Simulation summary

Task: estimate the LDA result for the (110) facet of zinc blende InSb (film thickness 4.6 Å).
Answer: E<sub>vac</sub> − E<sub>CBM</sub> 3.97 eV
Experiment gives the (110) surface of InSb (F-43m) an electron affinity of 4.59 eV (single crystal, (110) face, photoelectric threshold minus gap).

Task: estimate the HSE06 result for the (100) facet of ordered Mg<sub>0.5</sub>Zn<sub>0.5</sub>F<sub>2</sub> (P-42<sub>1</sub>m, tetragonal) (film thickness 9.5 Å).
Answer: E<sub>vac</sub> − E<sub>CBM</sub> 3.78 eV

Q: What does PBE give for the (100) surface of LaCeO2Te (I4mm) (4.1 Å film)?
A: The E<sub>vac</sub> − E<sub>CBM</sub> is 2.13 eV.

Task: estimate the vdW-DF-cx result for a sheet of ZrTiSeS5 (Pm) (2 layers) (remark: doubtful).
Answer: E<sub>vac</sub> − E<sub>CBM</sub> 5.61 eV